According to transition-state theory on r2SCAN+rVV10, tetrakis(dimethylamido)hafnium adsorbed on a full inhibitor layer of (dimethylamino)trimethylsilane (bound by SiMe3(NMe2) → SiC5H14N* + ½ H2; 2.0 per nm²), less one molecule per cell, on clean W(110) surface (1.48 nm² cell) (remark: not checked against measurements; with estimated vibrations) has an Arrhenius activation energy of molecular desorption at 250 °C of 2.43 eV, a log₁₀ of the Arrhenius prefactor for desorption of the intact molecule, in s⁻¹, at 250 °C of 23.7, a lg(k_des/s⁻¹), molecular desorption, T = 150 °C of -5.3, a lg(k_des/s⁻¹), molecular desorption, T = 250 °C of 0.3 and a lg(k_des/s⁻¹), molecular desorption, T = 350 °C of 4.0. According to RPBE//rev-vdW-DF2, the loss of one H atom from adsorbed NH3 to the Mo(321) surface, leaving NH2* and H* (remark: not checked against measurements) has a ΔE of reaction with adsorbates at infinite separation of -1.24 eV. At the scalar-relativistic r2SCAN level, a neutral N atom interacting with a neutral Br atom in vacuum (lowest electronic state found, the interaction energy over the bare nuclei's repulsion) (remark: not checked against measurements) shows a screening function Φ(R = 0.125 Å) of 0.407, a screening function Φ(R = 0.15 Å) of 0.352, a screening function Φ(R = 0.2 Å) of 0.269, a screening function Φ(R = 0.25 Å) of 0.216, a screening function Φ(R = 0.3 Å) of 0.176 and a screening function Φ(R = 0.35 Å) of 0.140. According to r2SCAN with semicore states, an O atom (bonded to 1 In and 2 Ga at 1.90 to 2.07 Å) in a-InGaO (In:Ga = 1:1) (defect-free, quenched sample 1) (remark: such values missed their lab check; a learned potential made the glass) has a ¹⁷O C_Q of 5.80 MHz. According to r2SCAN+rVV10, the reaction [CH2O3S]H* + RuO4 → [CH2O3S]ORuO2(OH)* at a full inhibitor layer of methanesulfonic acid (bound by MeSO3H → CH3SO3* + ½ H2; 5.7 per nm²) on clean Ru(0001) surface (1.57 nm² cell) (remark: not checked against measurements) has an apparent activation energy relative to the separated reactants of -0.32 eV and an adsorbed-product state energy with respect to the isolated reactants of -1.99 eV. According to PBEsol ΔSCF on r2SCAN+rVV10 geometries, an O atom (in C2H4O2; bonded to C, and to Si of the surface) of reacted acetic acid (turned into C3H7O2 (with CH3 from the slab, on Si)) on CH3-terminated amorphous SiO2 (4.1 Si-CH3 nm⁻²) (coverage 0.69 per nm²) (remark: not checked against measurements; one small patch, and a learned potential made the glass; other products may be lower) has an O 1s binding energy minus that of O bonded to C in gaseous AcOH of -1.47 eV. According to HSE06, an oxygen divacancy (V_O–V_O) in baddeleyite-type HfO2 (in its lowest form at each charge) (remark: the pair may not be bound; not checked against measurements) has a formation energy change ΔE_form at the VBM for defect charge +4 and a -1.5% hydrostatic change in cell volume of 106 meV, a formation energy change ΔE_form at the VBM for defect charge +4 and a +1.5% hydrostatic change in cell volume of -179 meV, a change in defect formation energy at -2% biaxial strain in the (001) plane for charge state +4, with the Fermi level at the VBM of -373 meV, a change in defect formation energy at +2% biaxial strain in the (001) plane for charge state +4, with the Fermi level at the VBM of -127 meV, a strain-induced shift in formation energy for charge state q = +4 with E_F at the valence band maximum, uniaxial stress along [100], ε = -1% of -70 meV and a strain-induced shift in formation energy for charge state q = +4 with E_F at the valence band maximum, uniaxial stress along [100], ε = +1% of 45 meV. According to B2GP-PLYP-D3(BJ)//ωB97X-D3(BJ), the gas-phase dissociation GeMe3(NSi2H6) → GeMe2(NSi2H6) + CH3 (remark: not checked against measurements) has a BDE(0 K) of 3.38 eV. At the HSE06 on r2SCAN geometries level, a Ga atom (bonded to 4 O; 2.82 Å from the defect) at interstitial H (charge +1; as a hydroxyl; nearest metals In at 2.8 Å, In at 2.8 Å, Ga at 2.8 Å, In at 2.9 Å and Ga at 2.9 Å) in low-density non-crystalline InGaZnO4 (mass density 4.75 g/cm³) (remark: such values missed their lab check; a learned potential made the glass) shows a ⁷¹Ga quadrupolar coupling constant C_Q of 21.4 MHz. At the PW6B95-D3(BJ)//ωB97X-D3(BJ) level, an intermediate of the gas-phase ligand exchange WF6 + TiCl4 → WClF5 + TiCl3F (singlet, with both the old and the new bonds) (remark: not checked against measurements) shows an enthalpy at 298 K with respect to the infinitely separated reactants of 47.5 kJ/mol. At the HSE06 on r2SCAN+rVV10 geometries level, a free-standing (011) film of 8 cation layers cut from polar orthorhombic (Pca21) Hf0.5Zr0.5O2 (polar axis c, Hf and Zr in alternate planes, with 3 × (O replaced by NH) on each face per 37 Å² cell) (remark: not checked against measurements; it may have no barrier to the lower form; sensitive to the arrangement of H; only metastable; the k-mesh can miss a band edge) shows an IE (positive polar face) of 4.58 eV, an ionisation energy at the polarisation's negative face of 5.40 eV, an electron affinity of the positive polar surface of 0.85 eV, an E_vac − E_CBM at the negative polar face of 1.67 eV and a calculated bandgap (counting any surface states) of 3.73 eV. According to r2SCAN+rVV10, H2 adsorbed on N-bound MoCl4 fragment from the reaction of MoCl5 with surface N-H (byproduct HCl) on amorphous Si3N4 having 4.3 NH2 and 4.3 NH per nm² (1.16 nm² cell) (remark: one patch of a glass that a learned potential made; the precursor's own reaction is doubtful; the slab has a lower form) has a shortest distance from the molecule's H to the surface's Si of 3.28 Å and a net charge of the adsorbed molecule by Bader charge analysis of 0.00 e.